Simulation summary

hybrid DFT (HSE06) run on Hf3Zr3ZnBi2 in P31m, Sn substituting for Bi, 1 in 12 finished: density of states within about 0.4 eV of the Fermi level = 0.441 states/eV per atom
DFT (PBEsol) run on AlIn₅ in Fmmm finished: density of states within about 0.4 eV of the Fermi level = 0.455 states/eV per atom
rVV10 run on HfZr3Se4Te4 in Cm, Sb substituting for Te (site 4 of 4), 25% Sb finished: density of states within about 0.4 eV of the Fermi level = 0.369 states/eV per atom
DFT (r2SCAN) run on NbTa₂Ti₅ in Fmm2, Ta_Nb× center, 32-atom simulation cell finished: density of states within about 0.4 eV of the Fermi level = 1.247 states/eV per atom
DFT (PBEsol) run on PdPt₃Ca₂Ge₄ in C222, Sb_Ge center (site 2 of 3), site fraction 1/12 finished: density of states within about 0.4 eV of the Fermi level = 0.477 states/eV per atom
SOGGA run on Ni₃Co₄ in P6₃/m, Va_Ni× center, 28-atom simulation cell finished: density of states within about 0.4 eV of the Fermi level = 1.089 states/eV per atom, spin polarisation near the Fermi level = -66.02 %, largest spin moment on one atom = 1.720 μB
SCAN+rVV10 run on InHf₄N₃ in P6₃/mmc finished: density of states within about 0.4 eV of the Fermi level = 0.230 states/eV per atom
HISS run on CuCo₃Nb₂ in R3̄m, Cu_Co× center, 24-atom simulation cell finished: density of states within about 0.4 eV of the Fermi level = 0.654 states/eV per atom
hybrid DFT (HSE06) run on MoW₂HfSi₈ in Fmmm, Al_Si center (next to 1 Mo, 5 Si and 4 W), site fraction 1/16 finished: density of states within about 0.4 eV of the Fermi level = 0.248 states/eV per atom
TM run on SnY₃C in R3̄m finished: density of states within about 0.4 eV of the Fermi level = 0.429 states/eV per atom
r²SCAN+SOC run on W₄V₉ in R3̄m, Va_W× center (16-fold site), 52-atom simulation cell finished: density of states within about 0.4 eV of the Fermi level = 0.907 states/eV per atom
HSE12 run on In₉Y₂La in P4/mmm, Ta_Y center, site fraction 1/4 finished: density of states within about 0.4 eV of the Fermi level = 0.370 states/eV per atom
WC run on Fe₂SrPAs in I4mm, Pb_As center, site fraction 1/5 finished: density of states within about 0.4 eV of the Fermi level = 0.752 states/eV per atom
HSEsol run on ZnTi₂N MAX phase, H_N center, site fraction 1/8 finished: density of states within about 0.4 eV of the Fermi level = 0.390 states/eV per atom
DFT (r2SCAN) run on Sn₂Ni₃Zr₂ in R3m finished: density of states within about 0.4 eV of the Fermi level = 0.486 states/eV per atom
vdW-DF-C09 run on Pd₆Ca₂Sb in C2/m, Au_Pd center (10-fold site), site fraction 1/24 finished: density of states within about 0.4 eV of the Fermi level = 0.475 states/eV per atom
DFT (r2SCAN) run on beta-W, Ta_W center (12-fold site), site fraction 1/32 finished: density of states within about 0.4 eV of the Fermi level = 0.378 states/eV per atom
OFR2 run on Hf3Cu2Zn3 in P-62m, neutral Cu vacancy, 24-atom cell finished: density of states within about 0.4 eV of the Fermi level = 0.811 states/eV per atom
r²SCAN+rVV10 run on VCo2Pt in P4/mmm (remark: doubtful) finished: density of states within about 0.4 eV of the Fermi level = 0.688 states/eV per atom, spin polarisation near the Fermi level = -76.39 %, largest spin moment on one atom = 1.621 μB
OFR2 run on Sn₄Co₃Fe in Im3̄m finished: density of states within about 0.4 eV of the Fermi level = 0.441 states/eV per atom, spin polarisation near the Fermi level = -10.33 %, largest spin moment on one atom = 1.515 μB
DFT-LDA run on Zn₂Ag₃La in P6/mmm, Va_La× center, 36-atom simulation cell finished: density of states within about 0.4 eV of the Fermi level = 0.522 states/eV per atom
HSE12s run on Sc₅Ge₃ in P6₃/mcm, Ag_Sc center (15-fold site), site fraction 1/20 finished: density of states within about 0.4 eV of the Fermi level = 0.434 states/eV per atom
hybrid DFT (HSE06) run on Ag₈Pt in I4/mmm finished: density of states within about 0.4 eV of the Fermi level = 0.188 states/eV per atom
hybrid DFT (HSE06) run on NbTaC₂ in P6̄m2, Mn_Nb center, site fraction 1/8 finished: density of states within about 0.4 eV of the Fermi level = 0.255 states/eV per atom, spin polarisation near the Fermi level = -4.32 %, net spin moment of the cell = 4.913 μB, largest spin moment on one atom = 3.905 μB
vdW-DF3-opt1 run on Ca2Pd3Zn in R-3m, Sr substituting for Ca, 1 in 8 finished: density of states within about 0.4 eV of the Fermi level = 0.343 states/eV per atom
optB88-vdW run on Mo₃Ge₄Si₂ in C2/m, Va_Mo× center (next to 5 Ge and 5 Si), 27-atom simulation cell finished: density of states within about 0.4 eV of the Fermi level = 0.208 states/eV per atom
DFT (r2SCAN) run on Pd₂Ca₂Si in Fdd2, Sc_Ca center, site fraction 1/12 finished: density of states within about 0.4 eV of the Fermi level = 0.447 states/eV per atom
HISS run on TaZrHfTe₆ in Cm finished: density of states within about 0.4 eV of the Fermi level = 0.334 states/eV per atom
r²SCAN+SOC run on Ti3TaGe2Si6 in C222, neutral Ge vacancy, 24-atom cell finished: density of states within about 0.4 eV of the Fermi level = 0.406 states/eV per atom
v2-sregTM run on Pt₅Rh₃ in C2, Va_Pt× center (next to 6 Pt and 6 Rh), 32-atom simulation cell finished: density of states within about 0.4 eV of the Fermi level = 1.523 states/eV per atom
r²SCAN+SOC run on Y₄AsPSe₂ in P2/m, Va_P× center, 32-atom simulation cell finished: density of states within about 0.4 eV of the Fermi level = 0.374 states/eV per atom
r²SCAN+rVV10 run on PtNb₂Si₂ in P4/mbm, Co_Pt center, site fraction 1/6 finished: density of states within about 0.4 eV of the Fermi level = 0.515 states/eV per atom